Simulation summary

Task: estimate the EAM (force field) result for Fe<sub>6</sub>PtNi intermetallic (space group P4/mmm, No. 123) (under biaxial strain of +2% in the (001) plane, other dimensions fixed) (remark: doubtful: it relaxed to a cell whose proportions differ from the given one's by over 8%).
Answer: energy relative to the unstrained cell 11.59 meV/atom and mean in-plane stress, positive in tension 7.697 GPa

Q: What does PBE0 give for BLiSe<sub>2</sub> (space group Cm, No. 8) (under an applied pressure of 15 GPa)?
A: The theoretical band gap is 0.00 eV.